DFT results

formula	space group	system	functional	remark	result
tetragonal intermetallic NbPt6Sn	P4/mmm	neutral platinum vacancy (VPt) (next to 4 Nb and 8 Pt), supercell size: 32 atoms	BEEF-vdW	-	DOS within ~0.4 eV of EF 0.586 states/eV per atom
orthorhombic La3YSb4 (lanthanum yttrium antimonide)	Cmmm	neutral antimony vacancy (VSb) (next to 4 La and 2 Y), supercell size: 32 atoms	N12	-	DOS within ~0.4 eV of EF 0.409 states/eV per atom
orthorhombic intermetallic NiBi3	Pnma	-	HSE06	-	DOS within ~0.4 eV of EF 0.406 states/eV per atom
trigonal CuGa3Ge (copper gallium germanide)	P3_121	-	PBEsol	-	DOS within ~0.4 eV of EF 0.326 states/eV per atom; enthalpy of mixing ΔH_mix from the P3121 end members CuGe4 and CuGa4 -23.56 meV/atom
tetragonal intermetallic Sc2LiAl2	P4/mbm	-	GAM	doubtful: it relaxed to a cell whose proportions differ from the given one's by over 8%	DOS within ~0.4 eV of EF 0.782 states/eV per atom
hexagonal intermetallic Mn5Ni	P-62m	-	HSE06	-	DOS within ~0.4 eV of EF 0.831 states/eV per atom
CeNiB4	I4/mmm	neutral Ni vacancy, 24-atom cell	r2SCAN+rVV10	-	DOS within ~0.4 eV of EF 0.744 states/eV per atom
tetragonal VNbGe2Sb2	P4mm	neutral vanadium-on-niobium antisite, supercell size: 24 atoms	LDA	-	DOS within ~0.4 eV of EF 0.402 states/eV per atom
rhombohedral Mg2Ni3As (magnesium nickel arsenide)	R-3m	manganese replacing nickel (MnNi), 1/12 substitution	r²SCAN	-	DOS within ~0.4 eV of EF 0.466 states/eV per atom; spin polarisation near the Fermi level 0.89 %; total spin magnetic moment of the cell 3.064 Bohr magnetons; largest local magnetic moment (spin contribution) 3.370 Bohr magnetons
monoclinic ZrTiTe4 (zirconium titanium telluride)	P2/m	yttrium replacing zirconium (YZr), 1/4 substitution	optB86b-vdW	-	DOS within ~0.4 eV of EF 0.400 states/eV per atom
tetragonal intermetallic TaNb8	I4/mmm	neutral nitrogen at an interstitial site (N_i), supercell size: 27 atoms	r2SCAN+SOC	doubtful	DOS within ~0.4 eV of EF 1.136 states/eV per atom
monoclinic BiBa4TeO	P2_1/m	neutral barium vacancy (VBa) (14-fold site), supercell size: 28 atoms	rev-vdW-DF2	-	DOS within ~0.4 eV of EF 0.515 states/eV per atom